Relaxed structures from a DFT study of interstitial N in a stack of amorphous HfO2 and amorphous SiO2 between TiN(001) electrodes with 1.7 more O per nm²

They can include metastable forms and reference structures, such as a clean host or a free molecule. Learned potentials proposed many of the starting structures, and made any amorphous part.

A periodic cell (Hf35N66O122Si24Ti65), relaxed in r2SCAN:
312
Lattice="10.79 0 0 0 10.79 0 -0.2897 2.055 31.5144" pbc="T T T"
N 5.534 4.409 0.029
N 9.692 5.296 0.048
N 8.86 9.402 0.029
N 2.237 10.2 0.019
N 6.373 0.298 0.056
N 3.939 1.948 0.055
N 8.048 2.736 0.107
Ti 3.504 4.022 0.146
Ti 1.037 5.544 0.069
N 7.172 6.87 0.061
Ti 2.787 8.179 0.143
N 4.695 8.559 0.072
Ti 4.309 10.654 0.084
Ti 5.957 2.331 0.176
Ti 5.132 6.47 0.16
N 8.471 0.685 2.108
Ti 10.538 1.086 2.117
N 1.81 1.514 2.085
Ti 3.869 1.905 2.147
N 5.975 2.34 2.143
Ti 8.091 2.757 2.139
N 10.127 3.176 2.077
Ti 1.375 3.556 2.14
N 3.475 4.003 2.126
N 7.636 4.825 2.107
Ti 9.692 5.252 2.092
N 0.972 5.664 2.093
Ti 3.021 6.073 2.11
N 5.139 6.495 2.128
Ti 7.268 6.911 2.145
N 9.287 7.335 2.08
N 2.644 8.166 2.11
N 6.808 8.985 2.104
Ti 8.876 9.406 2.102
N 0.15 9.822 2.059
Ti 2.204 10.27 2.114
N 4.309 10.648 2.131
Ti 6.415 0.277 2.165
Ti 5.591 4.41 2.181
Ti 0.515 7.774 2.166
Ti 4.74 8.602 2.182
N 10.533 1.108 4.244
Ti 5.971 2.333 4.225
N 1.394 3.585 4.233
Ti 3.464 4.012 4.228
N 5.557 4.416 4.246
N 9.697 5.249 4.221
Ti 0.989 5.665 4.2
N 3.059 6.083 4.244
Ti 5.132 6.497 4.221
Ti 9.281 7.321 4.249
N 0.574 7.746 4.211
Ti 2.652 8.153 4.219
Ti 6.813 8.988 4.23
N 8.876 9.402 4.216
Ti 0.159 9.835 4.231
Ti 8.462 0.686 4.298
Ti 1.817 1.518 4.284
N 3.884 1.93 4.263
N 8.045 2.755 4.253
Ti 10.112 3.169 4.261
Ti 7.636 4.827 4.272
N 7.216 6.905 4.252
N 4.734 8.573 4.254
N 2.228 10.24 4.253
Ti 4.299 10.65 4.254
N 6.39 11.056 4.253
Ti 1.366 3.596 6.342
N 3.46 4.012 6.329
Ti 5.552 4.425 6.317
Ti 9.691 5.259 6.322
N 0.98 5.674 6.349
N 5.142 6.495 6.327
Ti 0.572 7.749 6.302
N 2.654 8.161 6.344
Ti 4.747 8.563 6.329
Ti 8.893 9.39 6.331
Ti 6.392 11.036 6.348
N 8.46 0.679 6.379
Ti 10.537 1.093 6.364
N 1.804 1.52 6.378
Ti 3.88 1.944 6.415
N 5.962 2.336 6.35
Ti 8.029 2.762 6.389
N 10.102 3.171 6.387
N 7.624 4.831 6.368
Ti 3.074 6.087 6.398
Ti 7.202 6.904 6.384
N 9.292 7.322 6.372
N 6.814 8.983 6.393
N 0.16 9.821 6.375
Ti 2.223 10.228 6.409
N 4.309 10.642 6.376
Ti 8.432 0.643 8.438
Ti 1.754 1.565 8.438
Ti 5.934 2.347 8.428
Ti 10.111 3.229 8.443
Ti 3.449 4.029 8.374
N 5.524 4.42 8.372
Ti 7.614 4.782 8.445
N 9.701 5.239 8.413
Ti 0.924 5.691 8.435
Ti 5.163 6.507 8.398
N 0.579 7.749 8.416
Ti 2.665 8.162 8.42
N 4.768 8.581 8.403
N 8.896 9.388 8.413
Ti 4.373 10.576 8.384
N 10.532 1.1 8.544
N 3.859 1.92 8.54
N 1.354 3.626 8.45
N 3.069 6.087 8.529
N 7.231 6.899 8.539
Ti 9.341 7.312 8.46
Ti 6.845 9.038 8.539
Ti 0.128 9.758 8.462
N 6.375 11.046 8.473
N 8.02 2.745 8.606
N 2.267 10.229 8.706
O 2.9 8.075 10.441
O 8.52 0.685 10.488
O 5.837 2.48 10.475
O 7.582 4.768 10.496
O 5.193 6.458 10.531
O 9.237 7.114 10.53
O 0.196 9.896 10.477
O 1.668 1.913 10.597
O 3.131 4.024 10.566
O 1.013 5.81 10.565
O 7.148 8.902 10.601
Hf 3.857 2.099 10.687
O 10.088 3.043 10.682
Hf 3.262 6.112 10.683
Hf 7.183 6.79 10.728
Hf 7.777 2.766 10.919
Hf 2.158 9.797 11.04
Hf 10.592 1 11.093
O 3.965 10.841 11.214
Hf 1.029 3.941 11.389
Hf 10.482 7.065 12.028
Hf 7.908 10.138 12.03
O 1.381 8.182 12.39
O 6.817 1.136 12.474
O 1.313 11.095 12.499
O 10.491 5.042 12.623
O 2.634 5.511 12.624
O 9.435 1.095 12.725
O 3.874 2.152 12.741
O 9.372 8.808 12.74
O 7.971 3.474 12.843
O 7.154 6.664 12.839
O 6.106 9.508 12.933
O 5.093 4.478 13.152
Hf 4.926 11.191 13.193
O 1.401 3.145 13.436
Hf 6.847 4.841 13.811
Hf 2.306 7.17 13.845
O 4.157 7.722 13.861
Hf 3.388 3.916 13.966
Hf 8.049 1.754 14.092
O 10.495 6.979 14.183
Hf 6.127 7.915 14.181
Hf 1.827 1.063 14.3
O 3.345 10.382 14.267
O 8.216 10.405 14.401
Hf 10.639 4.743 14.617
Hf 9.814 8.986 14.755
O 5.947 11.64 14.938
O 9.672 2.947 15.049
O 1.794 5.486 15.037
O 0.201 10.73 15
O 3.509 2.098 15.091
O 6.769 3.242 15.174
O 6.06 6.167 15.223
O 1.727 8.385 15.39
O 8.552 5.202 15.479
O 8 8.12 15.468
O 4.205 4.266 15.818
O 5.525 9.094 15.782
Hf 3.532 9.218 16.079
O 8.19 1.462 16.231
O 1.265 2.022 16.22
Hf 5.107 2.3 16.265
Hf 7.129 10.329 16.265
O 3.478 7.056 16.523
Hf 10.247 1.123 16.557
O -0.053 5.328 16.747
O 10.316 7.908 16.697
Hf 8.212 3.515 16.762
Hf 1.4 6.821 16.819
Hf 5.002 5.741 16.868
Hf 8.625 6.726 16.904
O 9.177 10.111 16.94
O 3.129 10.875 16.957
O 6.224 3.913 17.518
O 6.086 11.611 17.529
O 9.869 2.786 17.729
O 6.721 6.786 17.699
Hf 2.237 1.582 17.981
O 4.09 2.558 18.107
O 0.5 11.073 18.117
O 1.466 8.461 18.201
O 6.983 9.359 18.158
O 8.665 4.979 18.262
Hf 10.303 9.228 18.406
Hf 0.062 4.305 18.595
O 1.605 5.787 18.625
O 4.134 8.997 18.55
O 4.468 6.231 18.767
O 9.13 7.471 18.986
O 1.485 3.112 19.069
Hf 5.74 7.952 19.068
O 7.528 2.136 19.2
Hf 5.81 3.086 19.316
Hf 7.024 11.005 19.341
Hf 2.518 9.178 19.731
O 8.996 10.346 19.921
O 2.715 11.324 19.871
Hf 2.94 5.732 20.112
Hf 8.407 5.936 20.124
O 5.315 12.017 20.141
O 0.441 9.316 20.391
O 10.149 4.785 20.548
O 7.031 4.331 20.559
O 4.574 4.489 20.629
O 6.302 6.686 20.631
O 6.301 9.391 20.617
O 3.05 7.58 20.714
Si 3.909 11.706 20.893
Si 9.998 10.041 21.19
Si 5.876 5.243 21.285
O 1.718 5.11 21.568
O 4.127 10.257 21.631
O 3.724 2.143 21.925
Si 0.285 4.533 21.957
O 8.405 6.236 22.044
Si 5.676 9.822 22.041
O 10.546 11.328 21.963
O 0.356 2.966 22.313
O 9.266 9.073 22.269
O 6.515 11.138 22.506
O 5.743 5.197 22.877
Si 0.427 1.54 23.03
O 5.64 8.745 23.228
O 10.365 5.193 23.255
O 1.964 11.89 23.339
Si 3.352 1.893 23.512
O 6.562 2.796 23.5
Si 8.921 5.891 23.523
O 0.631 8.479 23.577
Si 9.804 8.653 23.755
Si 6.215 12.044 23.841
O 3.183 9.183 24.003
Si 6.404 4.31 24.082
O 4.612 11.858 24.126
O 7.869 4.952 24.341
O 9.119 7.298 24.286
O 3.18 3.197 24.443
Si 4.611 8.567 24.467
O 10.498 12.204 24.471
Si 1.75 8.872 24.685
O 4.351 7.005 24.798
O 9.54 9.81 24.843
O 7.081 11.474 25.037
O 5.404 4.25 25.36
O 1.249 10.194 25.449
Si -0.214 10.901 25.463
O 1.945 7.623 25.701
Si 3.851 3.907 25.761
O 5.11 9.213 25.865
Si 3.288 6.785 26.029
O 2.981 5.229 26.072
Si 7.162 11.557 26.662
O 7.904 2.166 26.962
O 10.265 11.3 26.963
O 3.737 3.095 27.137
O 7.851 10.166 27.12
O 5.635 11.729 27.191
O 3.957 7.397 27.383
Si 4.889 8.738 27.43
O 8.227 4.761 27.582
O 8.643 7.46 27.611
O 1.704 12.394 27.694
O 10.184 2.932 27.924
Si 8.584 3.221 27.998
O 6.287 8.449 28.142
Si 7.878 8.85 28.095
Si 0.126 12.281 28.086
O 4.153 9.911 28.293
Si 2.826 2.546 28.38
N 0.753 8.521 28.397
Si 8.512 6.08 28.527
Si 5.006 11.287 28.617
O 3.946 12.411 29.218
O 2.103 3.536 29.402
N 0.716 8.172 29.439
O 8.038 2.895 29.479
O 9.768 5.603 29.451
O 7.304 6.457 29.546
O 8.626 9.278 29.454
O -0.062 11.656 29.545
O 6.232 11.053 29.594
Ti 8.11 2.759 31.298
Ti 1.638 3.603 31.289
Ti 9.848 5.236 31.285
Ti 8.773 9.333 31.283
Ti 7.295 6.808 31.36
Ti -0.16 12.025 31.368
N 10.26 3.168 31.479
N 1.143 5.643 31.49
N 2.767 8.161 31.486
Ti 6.466 11.089 31.465
